Simulation summary

| formula | functional | high-frequency relative permittivity | lowest zone-centre optical mode frequency [cm⁻¹] | ω_max(Γ) with LO–TO splitting [cm⁻¹] |
|---|---|---|---|---|
| CdCl2-type nickel dioxide | r2SCAN+U | 8.86 | 541 | 696 |